Simulation summary

Calculations on the first intermediate in the aqueous cleavage of the Si-N bond of Si(NH2)F2-N(SiH3)2 (a cluster model of silicon nitride) by acid hydrolysis with H3O⁺ (3 further explicit waters, etchant at 1 mol/L, associative path; at this point: adduct) with B3LYP-D4/C-PCM yield a Si–N distance to the leaving group of 1.721 Å, a silicon–oxygen distance in the new bond of 1.707 Å and an angle of the new bond relative to the bond to the leaving group of 124 degrees. Calculations on an aluminum vacancy in α-alumina (space group R-3c, No. 167) (charge -1, spin 1, about C1 symmetry, nucleus: O with 3 Al at 1.87 to 1.94 Å, with the most spin, mean of 2 alike) with DFT-HSE06 yield an isotropic hyperfine parameter a for ¹⁷O of -26.1 MHz, an A_dip(¹⁷O) (A∥ = A_iso + 2A_dip) of -61.3 MHz, an e²qQ/h for ¹⁷O of -13.1 MHz, a η of 0.22, an integrated spin magnetization in the atom's Voronoi volume of 0.789 electrons and a s-orbital spin population in the atom's PAW sphere of 0.012 electrons. Calculations on the 180° domain wall on (10-10) in wurtzite Al0.833Sc0.083Ga0.083N (the zigzag inversion boundary IDB*, one random arrangement of 216 sites) with r2SCAN+rVV10 yield a monodomain lattice parameter a of 3.145 Å and a single-domain lattice constant c of 5.015 Å. With DFT-r2SCAN, we obtain for ruthenium aluminide (RuAl) (space group Pm-3m, No. 221) a Bader charge of Al (on the site beside 8 Ru and 6 Al) of 2.04 e and a Bader charge of Ru (on the site beside 8 Al and 6 Ru) of -2.04 e. With HSE06 ΔSCF on r2SCAN geometries, we obtain for a complex of carbon replacing nitrogen and oxygen at an interstitial site in beta-silicon nitride (charge -1, on the N site with 3 Si at 1.73 to 1.74 Å, atom: C with 1 O at 1.49 Å and 3 Si at 1.84 Å, part of the defect) (remark: such values missed their lab check) a C 1s binding energy minus that of carbon substituting for silicon in charge state 0 of -6.07 eV. Calculations on an O atom (neighbours Ga at 1.81 Å (which has 4 O), Zn at 2.03 Å (5 O), Zn at 2.03 Å (5 O), In at 2.49 Å (6 O)) in amorphous InGaZnO_x (In/Ga/Zn molar ratio 1/3/6) (non-defective cell, melt-quench realization 4) with HSE06 ΔSCF on r2SCAN geometries (remark: not checked against measurements; a learned potential made the glass) yield an O 1s core-level binding energy shift relative to the O average in the defect-free film of -0.26 eV. Calculations on the gas-phase dissociation SiCpMe2 → SiMe2 + Cp with r2SCAN-D4//ωB97X-D3(BJ) (remark: not checked against measurements) yield a BDE at 0 K of 2.17 eV. With RPBE, we obtain for the Al₃Li(110) surface Li vacancy (L12, Al/Li-terminated) (surface reconstructed within the as-cleaved cell, lowest-energy structure found) (remark: the same calculation in r2SCAN missed its lab check on pure metals' adatoms; this form of the face wouldn't be stable in equilibrium) an E_m∥, migration barrier in the [001] direction of 0.38 eV and an effective diffusion barrier along [001], formation energy plus migration barrier, stoichiometric crystal at 300 °C of 0.84 eV. With PBEsol on HSE06 geometries, we obtain for the mean line of the regular Zn atoms inside the amorphous InGa3Zn2O8 in a stack of all-amorphous Al₂O₃-on-InGa₃Zn₂O₈ stack (remark: one small model of the interface) a standard deviation of the initial-state Zn 2p core-level shift across atoms of 0.38 eV. Calculations on a lone molybdenum adatom on a pseudomorphic Ru monolayer film on Cu(111) with DFT-PBEsol (remark: the same calculation in r2SCAN+rVV10 missed its lab check on metal adatoms; the adatom is partly embedded, or the surface buckles under it; the added element's arrangement is assumed) yield an E_ad, free-atom reference (negative for exothermic adsorption) of -7.097 eV. Calculations on Rh₂Si (space group Pnma, No. 62) with TASK (remark: not checked against measurements) yield an areal ballistic conductance for transport normal to the (001) plane of 0.610 ×10¹⁵ S/m², an areal ballistic conductance for transport normal to the (100) plane of 0.500 ×10¹⁵ S/m², an areal ballistic conductance for transport normal to the (010) plane of 0.484 ×10¹⁵ S/m², an areal ballistic conductance for transport normal to the (110) plane of 0.489 ×10¹⁵ S/m², an areal ballistic conductance for transport normal to the (101) plane of 0.558 ×10¹⁵ S/m² and an areal ballistic conductance for transport normal to the (011) plane of 0.533 ×10¹⁵ S/m². Calculations on H interstitial near the o-Hf₀.₅Zr₀.₅O₂(100)/a-SiO₂ interface (4.1 Å into the orthorhombic Hf0.5Zr0.5O2 from interface 1, bonded to 1 O at charge +1, bonded to 1 Hf + 1 Zr at charge -1) with DFT-HSE06 (remark: one site in one model; this method missed its lab check) yield an ε(+1/-1) above the valence band of orthorhombic-phase Hf₀.₅Zr₀.₅O₂ of 3.91 eV, a transition level below conduction band of orthorhombic Hf0.5Zr0.5O2 (+1/-1) of 1.66 eV, a Fermi level above the amorphous SiO₂ VBM at which charge states +1 and -1 have equal formation energy of 4.53 eV and a (+1/-1) charge transition level below the CBM of amorphous SiO₂ of 2.94 eV. Calculations on the reaction AlMe3 → AlMe2* + Me* (dissociative adsorption) on clean Rh(111) (surface supercell of 0.99 nm²) with RPBE//r2SCAN+rVV10 (remark: not checked against measurements; its electronic state is in doubt; r2SCAN+rVV10's magnetism here may be an artefact) yield an E_ads before reaction (negative = bound) of -0.82 eV and an energy of reaction, from isolated reactants to product of -0.77 eV. With HSE06 on r2SCAN+rVV10 geometries, we obtain for In-doped, O-deficient tetragonal HfO₂ (P42/nmc) with In on 6.25% of cation sites and compensating vacancies on 1.56% of O sites (epitaxial constraint: polar phase (111), biaxial strain 0%, orientation of lowest energy for this phase, 1 SQS, Hf₃₀In₂O₆₃) (remark: not checked against measurements; the tetragonal cell is distorted, and is tetragonal only on average) a computed band-gap energy (counting any defect levels) of 5.1 eV. With RPBE, we obtain for Cu/Co(0001) (single Cu adatom, 0.25 ML C) (remark: the same calculation in r2SCAN+rVV10 missed its lab check on metal adatoms; the added element's arrangement is assumed) an E_ad, free-atom reference (negative for exothermic adsorption) of -2.560 eV. Calculations on an O atom (bonded to 1 Ga and 3 Zn; 3.49 Å from the defect) at an O vacancy holding one H (charge -1; as H on metal; the missing O was bonded to 4 Zn; nearest metals Zn at 1.7 Å, Zn at 2.1 Å, Zn at 2.2 Å, Zn at 2.7 Å and Ga at 3.1 Å) in amorphous Ga-Zn oxide (Ga:Zn = 1:5) with DFT-r2SCAN (remark: not checked against measurements; a learned potential made the glass; it may ionize in a larger cell; metals trap two of the electrons, and in HSE06 such forms are almost never as stable as charge +1; without the cell's charged background, about 0.2 eV higher per unit of positive charge; with the core hole its sign may differ) yield an O 1s XPS binding energy shift (initial-state approximation) referenced to the mean of all O sites in the defect-free film of -0.22 eV and a ΔE_B(O 1s, initial state) with respect to the same site in the defect-free cell of -0.07 eV.